vdW-DF3-opt1 gives CaRu4Sn6 (I-42m) a density of states within about 0.4 eV of the Fermi level of 0.702 states/eV per atom.

r2SCAN+D3(BJ)-ATM gives Y substituting for Mg in Mg2PN3 (Cmc21) (1 in 16) (remark: doubtful: differences from other cells or methods may come from unequal k-meshes, smearings or other settings) a largest spin moment on one atom of 0.222 μB.

r2SCAN meta-GGA gives Sn3Si2C (Cm) a density of states within about 0.4 eV of the Fermi level of 0.389 states/eV per atom.

DFT (PBEsol) gives Zr15TaHg16 (I4/mmm) a density of states within about 0.4 eV of the Fermi level of 0.904 states/eV per atom.

OFR2 predicts that Ce substituting for Ba in BaMoO3 (R-3m) (1 in 7) has a substitution energy of 0.85 eV.

DFT-LDA gives a ZrPtGe(001) slab (Pnma) (15.3 Å film) a work function of 4.29 eV.

DFT (PBEsol) predicts that NbFe2In (Fm-3m) (remark: without LO-TO splitting) has a highest zone-center phonon of 256 cm⁻¹.

PET-OMAD-S (machine-learned potential) predicts that a neutral Hf_Rh center in Hf3Rh2Al3 (P-62m) (24-atom cell, from the pure elements) has a formation energy of 3.58 eV.

EAM (force field) predicts that Ta3W4 (I4/mmm) has a volume of 16.6 Å³ per atom.

PET-OMAD-S (machine-learned potential) gives a Sc2BiSe(11-20) slab (R3m) (3.9 Å film) a surface energy of 0.78 J/m².

WC predicts that Li5Y3 (Amm2) (remark: doubtful: it includes the strain energy of another functional's geometry) has an energy of mixing from Li and Y in the P63/mmc structure of 187.5 meV/atom.

PET-OMAD-S (machine-learned potential) gives a neutral Ge-on-Sc antisite in Sc2HfPd3Ge3 (Amm2) (36-atom cell, from the pure elements) a formation energy of 2.95 eV.

HSEsol gives a 2D sheet of AcFBrI (R3m) (2 layers) a theoretical band gap of 4.43 eV.

HSE06 hybrid DFT gives a neutral Cd_Te center (next to 4 Zn) in CdZn3Te4 (P-4m2) (32-atom cell, from the pure elements) (remark: doubtful: it includes the strain energy of another functional's geometry) a formation energy of 3.87 eV.

DFT (PBEsol) gives ZrSe2 (C2/m) a formation energy of -1.30 eV per atom.

N12-SX gives MgCd3STe3 (P3m1) a theoretical smallest direct gap of 1.695 eV and a hole mass (harmonic mean over directions) of 0.314 m_e.